* gaseous TiCp2Me2, name: bis(cyclopentadienyl)dimethyltitanium: ωB97M-V//ωB97X-D3(BJ) C 2p share of the orbital emptied by vertical ionization 82 %, Ti 3d share of the orbital emptied by vertical ionization 13 %, root-mean-square radius of the orbital emptied by vertical ionization 2.4 Å
* gaseous SiMe3(CH2Ph), name: (benzyl)trimethylsilane: ωB97M-V//ωB97X-D3(BJ) C 2p share of the orbital emptied by vertical ionization 91 %, root-mean-square radius of the orbital emptied by vertical ionization 2.2 Å
* gaseous i-C3F7, name: heptafluoroisopropyl radical: ωB97M-V//ωB97X-D3(BJ) C 2p share of the orbital emptied by vertical ionization 66 %, F 2p share of the orbital emptied by vertical ionization 26 %, share of the orbital emptied by vertical ionization that lies outside the free atoms' occupied shells 5 %, root-mean-square radius of the orbital emptied by vertical ionization 1.3 Å